Calculated properties

Q: What does r2SCAN+U give for orthorhombic Na2UO2(BO3) in Cmcm, no. 63?
A: The bulk/shear modulus ratio is 1.68, the longitudinal acoustic velocity is 5.03 km s⁻¹, the v_t is 2.90 km s⁻¹, the average sound speed v_avg is 3.22 km s⁻¹, the Debye temperature is 410 K and the minimum lattice thermal conductivity is 1.1 W m-1 K-1.

Q: What does r2SCAN+rVV10 give for FrBaVSe4 in P21/m?
A: The Ba 5p orbital occupancy per atom is 6.0, the barium 5p band centre (filled states only, valence band top at zero) is -12.57 eV, the V 3d orbital occupancy per atom is 3.8, the vanadium 3d band centre (filled states only, valence band top at zero) is -2.27 eV, the Se 4p orbital occupancy per atom is 4.8 and the selenium 4p band centre (filled states only, valence band top at zero) is -1.90 eV.

Task: estimate the DFT-r2SCAN result for Na2Pb3ZrS6 in C2/m.
Answer: VB1–VB2 splitting 0.71 eV

Task: estimate the DFT-r2SCAN result for ScZrZn2Ga2 in P-3m1.
Answer: position of the reflectivity dip 430 nm and reflectance at the dip minimum 42 %